Simulation summary

crystal	symmetry	case	theory	remark	result
unsupported (100) nanosheet comprising 8 cationic layers of t-ZrO2 (P42/nmc)	-	Miller indices referred to a 3.6 × 3.6 × 5.2 Å cell, 3 H2O adsorbed per 37 Å² surface cell on each side	r2SCAN+rVV10	not checked against measurements	out-of-plane distance between metal-ion layers 1 and 2, numbered from each free surface and averaged over the two 1.518 Å; out-of-plane distance between metal-ion layers 2 and 3, numbered from each free surface and averaged over the two 2.001 Å; out-of-plane distance between metal-ion layers 3 and 4, numbered from each free surface and averaged over the two 1.684 Å; out-of-plane distance between metal-ion layers 4 and 5, numbered from each free surface and averaged over the two 1.899 Å
orthorhombic ZrSi	#63	Zr_{Si}	RPBE + defect scattering theory	not checked against measurements	Tr(Δρ_0)/(3c) (c → 0) 77.7 μΩ cm per at.%
Mg/Zr co-substituted GaN in the layered hexagonal phase, kept flat, with cation-site fractions of 16.7% and 16.7%, respectively	-	0 GPa, Ga32Mg8Zr8N48 quasirandom supercell, single configuration	DFT-PBEsol	not checked against measurements	cell length a 3.437 Å; c 4.598 Å
a Si dangling bond (backed by two O and one Si) near the interface of SiO2 on Si(110)	-	1.4 Å into the amorphous SiO2 from interface 1, total charge 0, reaction: Si• + H2 → Si-H + H	HISS	one path at one site in one model; the released atom ends up bonded, not free; the same calculation in HSE06 missed its lab check	energy of the initial state with respect to the neutral dangling bond plus free H2 0.13 eV; ΔE_TS vs. DB⁰ + H2(g) 0.93 eV; relative energy of the final state (zero: separated neutral dangling bond and H2 gas molecule) 0.19 eV; ΔE(∞), reactants and products each at infinite separation 0.63 eV
H_O in a-InGaZnO4 (cooling rate 270 K/ps)	-	average for 3 sites, each surrounded by 2 In and 2 Zn, Fermi energy at the conduction band edge, chemical potentials set by ½O2 and ½H2	DFT-HSE06	a learned potential made the glass; not checked against measurements; some of its traps are shallow in r2SCAN, and may ionise in a larger cell	ΔE_f (charge -1) 4.35 eV
clean ruthenium (0001) versus OH-terminated amorphous SiO2 (4.1 OH/nm²)	-	initial uptake of MoCl5 after the inhibitor butanal (100 Pa; a layer with a one-molecule gap in each cell wherever it stays), precursor gas at 10 Pa	transition-state theory on rev-vdW-DF2//r2SCAN+rVV10 (no better than guessing on published processes)	this method missed its lab check on sticking probabilities; first steps on ideal surfaces, not a film's selectivity; one patch of a glass that a learned potential made; the slab has a lower form; this approach missed its lab check on selectivity; uptake on Ru(0001) may be too high; uptake on SiO2 may be too low	log10 of the uptake rate ratio of Ru(0001) to SiO2 at 250 °C 2.0; log10 of the uptake rate ratio of Ru(0001) to SiO2 at 400 °C 2.5; log10 of the uptake rate ratio of Ru(0001) to SiO2 at 550 °C 2.8
amorphous In-Ga-Zn oxide (In:Ga:Zn = 1:1:4)	-	O atom (bonded to 2 In and 1 Ga; to 3 In and 1 Ga without the defect; 2.18 Å from the defect) at an O vacancy (charge +2; the missing O was bonded to 1 In, 1 Ga and 1 Zn; nearest metals Ga at 1.9 Å, In at 2.1 Å, Zn at 2.3 Å, Zn at 3.2 Å and Zn at 3.3 Å)	DFT-r2SCAN	not checked against measurements; a learned potential made the glass; includes a lasting rearrangement of the glass; without the cell's charged background, about 0.2 eV higher per unit of positive charge; with the core hole its sign may differ	initial-state chemical shift of the O 1s binding energy from its mean in the defect-free film 0.66 eV; initial-state chemical shift of the O 1s XPS binding energy from the same atom's defect-free value 0.55 eV
bare Ir(111)	-	C atom (bonded to 3 C and Ru; one of 2 alike) of intact adsorbed Ru(EtCp)2, coverage 0.98 per nm²	r2SCAN ΔSCF on r2SCAN+rVV10 geometries	its lab check passed, but had no case like this; partly dissociated, with a bond stretched by over 18%; at best metastable, as a reacted form is lower; the hole is probably overscreened in this small cell; a charge-transfer final state, so the main line may lie higher	binding energy of the C 1s photoemission line (zero at the Fermi level, calibrated using one measured line) 285.35 eV
Ruddlesden-Popper Sr4Ti3O10	-	(001) film at +2% biaxial strain, space group Aea2, the ideal Ruddlesden-Popper cell's axes a ≤ b, single domain at 0 K and fixed strain	DFT-PBEsol	the same calculation in r2SCAN+rVV10 missed its lab check; the cell is polar, so this may be a frozen ferroelectric's response	out-of-plane dielectric constant between fields of ±1 MV/cm 30.4; out-of-plane ΔP at 1 MV/cm 2.61 μC/cm2; energy stored per unit volume at a through-thickness field of 1 MV/cm 1.30 J/cm³
amorphous 3:2:1 indium-gallium-zinc oxide	-	Ga atom (bonded to 4 O; 3.21 Å from the defect) at interstitial H (charge -1; as H on metal; nearest metals Ga at 1.6 Å, In at 2.5 Å, In at 2.7 Å, Ga at 3.2 Å and Ga at 3.3 Å)	DFT-r2SCAN	not checked against measurements; a learned potential made the glass; usually not the lowest form at this charge; includes a lasting rearrangement of the glass; without the cell's charged background, about 0.2 eV higher per unit of positive charge; with the core hole its sign may differ	initial-state chemical shift of the Ga 1s binding energy from its mean in the defect-free film 0.54 eV; initial-state chemical shift of the Ga 1s XPS binding energy from the same atom's defect-free value -0.23 eV
gas-phase DEA reaction SeH(SH) + e⁻ → Se(SH)⁻ + H	-	-	r2SCAN-D4//ωB97X-D3(BJ)	not checked against measurements	E_th (thermochemical, 0 K) 0.90 eV
In-Ga-O in the amorphous phase (In:Ga at. ratio 2:1)	-	O atom (bonded to 2 In and 2 Ga; 3.40 Å from the defect) at an O vacancy (charge 0; the missing O was bonded to 3 In and 1 Ga; nearest metals In at 1.7 Å, In at 2.0 Å, Ga at 2.2 Å, In at 2.7 Å and Ga at 3.3 Å)	DFT-r2SCAN	such values missed their lab check; a learned potential made the glass; includes a lasting rearrangement of the glass	oxygen-17 quadrupolar coupling C_Q -2.18 MHz; EFG asymmetry parameter η 0.37
monoclinic HfO2	-	H_{i}, charge 0, spin 1/2, about C1 symmetry, nucleus: O with 1 H at 1.80 Å and 3 Hf at 2.07 to 2.15 Å, 1.8 Å from the atom with the most spin	DFT-HSE06	this charge is never the stable one	local p-channel spin population (PAW-sphere projection) 0.115 electrons
amorphous In-Zn oxide (In:Zn = 2:1)	-	48 In atoms, defect-free, quenched sample 2	DFT-r2SCAN	not checked against measurements; a learned potential made the glass	σ of the initial-state In 1s CLS over atoms 0.20 eV; most negative deviation of the initial-state indium 1s binding energy from its mean -0.45 eV; highest In 1s binding energy shift from the atoms' average in the initial-state approximation 0.49 eV
TiI2 adsorbed on the Si-terminated C54 TiSi2(111) surface	-	-	rev-vdW-DF2	this method missed its lab check	ΔE_f (vs. Ti(s), HI(g), H2(g)) -3.90 eV
gaseous Hf(OMe)4	-	name: tetramethoxohafnium	ωB97M-V without VV10//ωB97X-D3(BJ)	not checked against measurements	average static electronic dipole polarizability 16.7 Å3
perovskite-type SrTiO3/BaTiO3 superlattice with (001) interfaces	-	period of 1 + 1 cation planes, relaxed to zero stress	r2SCAN+rVV10	not checked against measurements	relative energy ΔE referenced to 0.5 perovskite SrTiO3 and 0.5 perovskite BaTiO3 11.5 meV per formula unit
Al(CH3)2Cl2* + ScCl2* -> Al(CH3)Cl2* + Sc(CH3)Cl2* on Al/Sc-terminated Al3Sc (111)	-	-	harmonic transition-state theory on rev-vdW-DF2	this method missed its lab check on barriers; the saddle is only one stage's, and another may be higher; DFT didn't follow the whole path	log₁₀(k_1/s⁻¹), forward step, per site with θ = 1 for each adsorbed reactant, T = 200 °C 3.3; log₁₀(k_1/s⁻¹), forward step, per site with θ = 1 for each adsorbed reactant, T = 300 °C 5.1; log₁₀(k_1/s⁻¹), forward step, per site with θ = 1 for each adsorbed reactant, T = 400 °C 6.3; log₁₀(k_−1/s⁻¹), reverse step, per site with θ = 1 for each reacting adsorbate, T = 300 °C 2.0
Si(100)(2×1) with 0.5 ML OH and 0.5 ML H paired on each dimer, with OH confined to one side of the row	-	C atom (in C12H33HfN4; bonded to 3 H and C; C-C 1.51 Å) of reacted Hf(NEtMe)4 (turned into C12H33HfN4 (with H from the slab, on O)), adsorbed at a surface density of 0.42 × 10¹⁴ per cm²	r2SCAN ΔSCF on r2SCAN+rVV10 geometries	its lab check passed, but had no case like this; other products may be lower	C 1s BE (vs. E_vac of the adsorbate-free surface, one-point calibration to experiment) 289.74 eV
h-BN (monolayer, free-standing), defect: C_N	-	-	r2SCAN+rVV10+SOC	such values missed their lab check	(+/0) charge transition level above the VBM -0.65 eV; (+1/0) charge transition level relative to the vacuum level -6.69 eV; (0/−) charge transition level above the VBM 2.56 eV; (0/-1) charge transition level relative to the vacuum level -3.49 eV
gaseous RhI(CO)3⁺	-	doublet, cation of: tricarbonyliodorhodium	ωB97X-D3(BJ)	-	zero-point vibrational energy 0.697 eV; lowest vibrational frequency in the harmonic approximation 55 cm^-1; maximum harmonic wavenumber ν̃_max 2317 cm^-1
overlayer of NH on Si-terminated TiSi(210) (b < c < a setting)	-	A = 0.97 nm²	rev-vdW-DF2	-	work function of the adsorbate-covered surface at 12.3 per nm² 2.63 eV; average QTAIM (Bader) charge per adsorbate at 12.3 nm⁻² -1.32 e
bare Ru(0001)	-	reaction [C2H3O2]* + AlMe3 → Me* + [C2H3O2]AlMe2* (AlMe3 = trimethylaluminium) at a full inhibitor layer of acetic acid (bound by AcOH → C2H3O2* + ½ H2; 7.6 per nm²), 1.57 nm² cell	rev-vdW-DF2//r2SCAN+rVV10	not checked against measurements; a chelated product may be lower	energy of the adsorbed products relative to the separated reactants -0.70 eV
Ga-Zn-O in the amorphous phase (Ga:Zn at. ratio 1:5)	-	Zn atom (bonded to 4 O; 3.86 Å from the defect) at an O vacancy holding one H (charge +1; as H on metal; the missing O was bonded to 1 Ga and 2 Zn; nearest metals Ga at 1.9 Å, Zn at 2.0 Å, Zn at 2.6 Å, Zn at 2.8 Å and Zn at 2.9 Å)	HSE06 on r2SCAN geometries	such values missed their lab check; a learned potential made the glass; includes a lasting rearrangement of the glass	⁶⁷Zn quadrupolar coupling constant C_Q -21.3 MHz
surface-bound TaBr5 on silicon-terminated TaSi2(10-12)	-	-	r2SCAN+rVV10//rev-vdW-DF2	the same calculation in rev-vdW-DF2 missed its lab check on binding energies; some starts fell apart, so it may be short-lived	Gibbs free energy change on adsorption (harmonic) at 200 °C and 10 Pa -0.77 eV; Gibbs free energy change on adsorption (harmonic) at 300 °C and 10 Pa -0.48 eV; Gibbs free energy change on adsorption (harmonic) at 400 °C and 10 Pa -0.19 eV
gas-phase reaction Ga(iPr)Cl2 → GaHCl2 + propene	-	-	ωB97M(2)//PBE0-D3(BJ)	not checked against measurements	enthalpy of reaction at 298 K 112.3 kJ/mol
amorphous 1:1:2 indium-gallium-zinc oxide	-	Ga atom (bonded to 4 O; 3.85 Å from the defect) at an O vacancy (charge 0; the missing O was bonded to 1 In, 1 Ga and 2 Zn; nearest metals Zn at 1.6 Å, In at 1.9 Å, Zn at 2.3 Å, Ga at 2.5 Å and Zn at 3.2 Å)	HSE06 on r2SCAN geometries	such values missed their lab check; a learned potential made the glass; it may ionize in a larger cell; includes a lasting rearrangement of the glass	C_Q (e²qQ/h) of ⁷¹Ga 12.7 MHz
the reaction NH3* + F* → NH2* + HF* on Mo(321)	-	-	r2SCAN+rVV10//rev-vdW-DF2	not checked against measurements	surface reaction energy ΔE, each adsorbate in its own cell 0.90 eV
amorphous 3:1:1 indium-gallium-zinc oxide	-	O atom (bonded to 2 In, 1 Ga and 1 Zn; 3.48 Å from the defect) at interstitial H (charge +1; as a hydroxyl; nearest metals Zn at 2.5 Å, In at 2.7 Å, Zn at 2.7 Å, In at 2.8 Å and Zn at 2.8 Å)	DFT-r2SCAN	such values missed their lab check; a learned potential made the glass	oxygen-17 quadrupolar coupling C_Q 1.51 MHz; EFG asymmetry parameter η 0.58
V_O near the a-Al2O3/a-InGa3Zn2O8 interface	-	5.1 Å into the amorphous Al2O3 from interface 2, total charge 0, reaction: the O vacancy + H2 → 2 H on its cations	DFT-HSE06	one path at one site in one model; the reactants have a lower arrangement; not checked against measurements	IS energy referenced to the separated reactants, neutral site and gas-phase H2 0.67 eV
(110)-stacked superlattice of SrO and BaO, both in the sodium chloride structure	-	1 and 1 cation planes in turn, stress-free, space group P4mm, pseudocubic axes a ≤ b, single domain at 0 K and fixed strain	r2SCAN+rVV10 with PBEsol's Born charges and ε∞	not checked against measurements; functionals disagree on how polar it is; the cell is polar, so this may be a frozen ferroelectric's response	Tr(ε_static)/3 127; out-of-plane static dielectric constant 51.4; ε_a(0) 51.4; static dielectric tensor component ε_bb 51.4; c-axis static dielectric constant 277
Lu⁺ + Cl⁻ ion-pair channel in gas-phase electron–LuCl collisions	-	-	B2GP-PLYP-D3(BJ)//ωB97X-D3(BJ)	not checked against measurements	E_th (thermochemical, 0 K) 7.36 eV